Computed values

MnPt8 (I4/mmm), +6.75% shear strain between [100] and [001] by PBEsol → electronic density of states near the Fermi level (within about 0.2 eV) 1.173 states/eV per atom, spin polarization near the Fermi level 25.42 %, largest local magnetic moment (spin contribution) 3.586 μ_B, elastic strain energy 23.90 meV per atom, shear component of the stress tensor 7.693 GPa